{"formula": "V_O–2H complex near the a-SiO2/a-InGaZnO4 interface in model 2", "case": "5.7 Å into the amorphous SiO2 from interface 2", "xc": "TASK", "remark": "one site in one model; the passivant doesn't stay bonded at the defect; includes a wider rearrangement of the stack; an unsure charge correction; the same calculation in HSE06 missed its lab check", "transition level above valence band of amorphous InGaZnO4 (+4/0) [eV]": 1.30}
{"formula": "otherwise unpassivated Si(001)-(2×1) with Ge in the topmost layer", "case": "reaction SiH2Cl* → SiH2* + Cl* (decomposition of an adsorbed fragment; the group's Cl moves to a surface Ge atom that is three or more bonds from its site, and its Si atom bonds to a surface Ge atom that is two bonds from its site) at the two atoms of one dimer (Ge-SiH2Cl and Ge-Cl), 2.36 nm² cell", "xc": "r2SCAN+rVV10", "remark": "a state with two lone dangling bonds may have a lower, spin-polarized form", "zero-point correction to the reaction energy [eV]": -0.01}
{"formula": "gaseous [Mo(OiPr)4]2", "xc": "PBE0-D3(BJ)", "remark": "a ground state's spin is unsure", "energy of the broken-symmetry singlet relative to the quintet [kJ/mol]": -12.4}
{"formula": "gas-phase dissociation cyclopentanone → C5H7O (SMILES O=C1[CH]CCC1) + H", "xc": "CCSD(T)//ωB97X-D3(BJ)", "remark": "not checked against measurements", "bond dissociation energy at 0 K [eV]": 3.91}
{"formula": "Si(100)-(2×1) with every dimer capped by one NH2 and one H, the NH2 groups aligned on one side of the row", "case": "In atom (bonded to 3 C, and to N of the surface) of intact adsorbed InMe3, coverage 0.85 per nm²", "xc": "r2SCAN on r2SCAN+rVV10 geometries", "Bader charge of In (ground state) [e]": 1.25, "Bader charge of In (with the core hole, counting its charge) [e]": 1.60, "adsorbate's gain of Bader electrons with the core hole (which overstates the charge transfer)": 0.15}
{"formula": "clean Ru(0001)", "case": "reaction RuCp2 → C10H9Ru* + H* (by C-H scission; RuCp2 = bis(cyclopentadienyl)ruthenium) at a full inhibitor layer of 3-hexyne (bound by hexyne → C6H9* + ½ H2; 3.2 per nm²), 1.57 nm² cell, gas at 10 Pa", "xc": "transition-state theory on r2SCAN+rVV10", "remark": "not checked against measurements; a higher saddle may lie on the way; assumes that the H is carried off; the inhibitors move aside, over an unknown barrier; with estimated vibrations", "log10 of the net rate per site in s⁻¹, ignoring competing reactions (150 °C)": -24.3, "log10 of the net rate per site in s⁻¹, ignoring competing reactions (250 °C)": -19.8, "log10 of the net rate per site in s⁻¹, ignoring competing reactions (350 °C)": -16.6}
{"formula": "Cl on O's site in amorphous In-Zn oxide (In:Zn = 1:2)", "case": "at an O site originally bonded to Zn at 1.92 Å, Zn at 1.99 Å, Zn at 2.08 Å, In at 2.10 Å, Fermi level at the conduction band minimum, against ½Cl2 and ½O2", "xc": "hybrid DFT (HSE06)", "remark": "a learned potential made the glass; not checked against measurements; one site in one model; the ion has left its site, so it's more like an interstitial near a neutral vacancy; in a larger cell the conduction band may take its electrons", "formation energy (charge -1) [eV]": 4.34}
{"formula": "4L-MoSe2 in the AbA-BcB-AbA-BcB configuration", "case": "sites lettered from the bottom, anions in capitals", "xc": "r2SCAN+rVV10", "remark": "not checked against measurements", "valence band maximum relative to the vacuum above (at Γ) [eV]": -5.266, "share of the valence band maximum on layer 1 from the bottom [%]": 10, "share of the valence band maximum on layer 2 from the bottom [%]": 44, "share of the valence band maximum on layer 3 from the bottom [%]": 37, "share of the valence band maximum on layer 4 from the bottom [%]": 9, "conduction band minimum relative to the vacuum above (at 0.56 of the way from Γ to K) [eV]": -4.132}